| Crystal | Symmetry | Case | Method | Remark | Effective mass of electrons [mₑ] |
|---|---|---|---|---|---|
| NaZnP | F-43m, cubic | - | PBEsol | - | 0.06 |
| B1 strontium sulphide | - | +0.5% uniaxial deformation along [001] | PBEsol | doubtful | 0.40 |
| MgZnSe2 | R-3m, rhombohedral | under +1.12% shear between [11-20] and [0001] | GLLB-SC | doubtful | 0.26 |
| ZrSiC2 | P3m1, trigonal | - | LDA | doubtful | 0.24 |